{"formula": "rhombohedral Pb4SnS4Se", "sg": "R-3m, No. 166", "case": "(0001) biaxial strain, ε = +1%", "xc": "HISS", "theoretical lowest direct bandgap [eV]": 0.736, "energy difference ΔE with respect to the unstrained lattice [meV/atom]": 1.431, "mean in-plane stress (negative in compression) [GPa]": 0.871}
{"formula": "trigonal Mn2CoNi9", "sg": "P-3m1, No. 164", "xc": "PBEsol", "cell volume per atom [A^3/atom]": 10.7}
{"formula": "MgPb4S5", "sg": "R-3m", "xc": "PBE0", "cell volume per atom [A^3/atom]": 24.7}
{"formula": "AuAs", "sg": "Cmcm", "case": "on the lattice of AuSb", "xc": "PBEsol", "mean distance to the closest neighbouring atom [angstrom]": 2.614, "mean As-site bond distance (CN = 5) [angstrom]": 2.739}
{"formula": "trigonal Sn2SiS3Se3", "sg": "P3m1, No. 156", "xc": "HSE06+D3(BJ)", "lowest ω_opt(Γ) (< 0 if imaginary) [cm⁻¹]": 24.79}
{"formula": "tetragonal Al3PSb2", "sg": "I-4m2, No. 119", "xc": "PBEsol on HSE06 bands+SOC", "directionally averaged electron mobility at 300 K [cm² V⁻¹ s⁻¹]": 1250, "electron mobility (⊥ c, 300 K) [cm² V⁻¹ s⁻¹]": 1349, "300 K electron mobility along the crystallographic c-axis [cm² V⁻¹ s⁻¹]": 1051, "directionally averaged electron mobility in the plane of the applied strain at T = 300 K [cm² V⁻¹ s⁻¹]": 1349, "μ_e at 300 K (⊥ strained plane) [cm² V⁻¹ s⁻¹]": 1051, "direction-averaged hole drift mobility at 300 K [cm² V⁻¹ s⁻¹]": 859.5}
{"formula": "tetragonal Ti4Cr4CN3", "sg": "I4mm, No. 107", "xc": "PBEsol", "compression modulus [GPa]": 271}
{"formula": "monoclinic ordered Sn0.5Si0.125Ge0.375", "sg": "Cm, No. 8", "case": "+0.5% strain applied along the [001] axis", "xc": "PBEsol+D3(BJ)", "energy difference ΔE with respect to the unstrained lattice [meV/atom]": 0.246, "tension-positive uniaxial stress [GPa]": 0.324}
{"formula": "cubic NaSrAlH6", "sg": "F-43m, No. 216", "xc": "HSE06", "lowest ω_opt(Γ) (< 0 if imaginary) [cm⁻¹]": 13.84}
{"formula": "Ir5Au", "sg": "P4/mmm", "xc": "PBEsol", "lowest ω_opt(Γ) (< 0 if imaginary) [cm⁻¹]": 67.85}
{"formula": "trigonal Ta2WV2C5", "sg": "P3m1, No. 156", "xc": "PET-OMat-S (machine-learned potential)", "elastic constant C44 [GPa]": 106.8, "Poisson's ratio (Voigt–Reuss–Hill average)": 0.286, "speed of sound (longitudinal, polycrystalline) [km s⁻¹]": 6.719, "S-wave velocity of the polycrystalline material [km s⁻¹]": 3.678, "Θ_D (elastic) [K]": 558.5}
{"formula": "tetragonal TiNbCo6", "sg": "P4/mmm, No. 123", "xc": "PBEsol", "compression modulus [GPa]": 217}
{"formula": "hexagonal AgCu2Sn2", "sg": "P-6m2, No. 187", "xc": "r2SCAN", "calculated density [g/cm³]": 8.076, "mean distance to the closest neighbouring atom [angstrom]": 2.614, "a [angstrom]": 4.520, "unit-cell edge length c [angstrom]": 5.489, "mean Ag-site bond distance (CN = 11) [angstrom]": 2.844}
{"formula": "cubic MgZr3N", "sg": "Pm-3m, No. 221", "xc": "MACE-MPA-0 (machine-learned potential)", "Hill shear modulus [GPa]": 63.97, "Hill-averaged Young's modulus [GPa]": 163.6, "elastic constant C11 [GPa]": 205.4, "elastic constant C12 [GPa]": 81.91, "elastic constant C44 [GPa]": 65.50, "Poisson's ratio (Voigt–Reuss–Hill average)": 0.279}
{"formula": "Nb3Pd2", "sg": "I4/mmm", "case": "+1.5% biaxial strain in the (001) plane", "xc": "PBEsol", "lowest ω_opt(Γ) (< 0 if imaginary) [cm⁻¹]": 77.89}
{"formula": "MgBiS2I", "sg": "C2/m", "xc": "PET-OMat-S (machine-learned potential)", "lowest ω_opt(Γ) (< 0 if imaginary) [cm⁻¹]": 26.08}